Within scalar-relativistic r²SCAN, an isolated pair of neutral Lu and Pb atoms (lowest electronic state found, spin-unrestricted) is found to have a net unpaired electron count at an internuclear distance of 1.6 Å of 1, a net unpaired electron count at an internuclear distance of 1.8 Å of 1, a net unpaired electron count at an internuclear distance of 2 Å of 1, a net unpaired electron count at an internuclear distance of 2.2 Å of 1, a net unpaired electron count at an internuclear distance of 2.4 Å of 1 and a net unpaired electron count at an internuclear distance of 2.6 Å of 3.